First-principles data

SnZnCTe in I2_12_12_1 by PET-OMat-S (machine-learned potential) -> bulk modulus 64 GPa